According to r²SCAN+rVV10, the short-circuited W(110)/Pca2_1-Hf0.5Zr0.5O2(001)/W(110) heterostructure (8 cation planes thick, ordered alloy, bcc W strained to fit the film, abrupt single-domain model, polarization counted from cubic fluorite, with 1/2 O removed for each outermost cation at its top interface, polarized away from the top interface, at the interface that the polarization points away from) (remark: not checked against measurements) has an interlayer spacing between the last cation layer of the film and the first electrode layer of 2.73 Å, a buckling of the interfacial electrode plane of 0.26 Å, an areal Bader charge density of the nearer half of the electrode of -0.32 e/nm², an average Bader charge of the film's outermost O atoms of -1.27 e and a maximum protrusion of film oxygen beyond the film's outermost cations of 1.33 Å.
According to r²SCAN+rVV10, the short-circuited Mo(110)/Pca2_1-Hf0.5Zr0.5O2(001)/Mo(110) heterostructure (8 cation planes thick, ordered alloy, bcc Mo strained to fit the film, abrupt single-domain model, polarization counted from cubic fluorite, with Ta in place of all the outermost cations and 1/2 O added for each outermost cation at its top interface, polarized toward the top interface, at the interface that the polarization points toward) (remark: not checked against measurements) has an interlayer spacing between the last cation layer of the film and the first electrode layer of 2.52 Å, a buckling of the interfacial electrode plane of 0.38 Å, an areal Bader charge density of the nearer half of the electrode of 2.94 e/nm², an average Bader charge of the film's outermost O atoms of -1.21 e and a maximum protrusion of film oxygen beyond the film's outermost cations of 1.01 Å.